crystal; space group; functional; remark; energy of mixing ΔE_mix (reference states: Hf3Pb and Pt3Pb, both in space group Pm-3m) [meV per atom]
HfPt2Pb; P4/mmm; r2SCAN meta-GGA; doubtful: the cell and its end members may not have kept one structure; -349.6